DFT results

compound	symmetry	case	method	CBM depth below vacuum [eV]
SbVTe4	Pmn21, #31	(100) face, d_slab = 3.6 Å	PBEsol	4.41